## Mo1 N8 Na4 Pu3 (No. 8)
r2SCAN results
ΔE_f: -0.84 eV/atom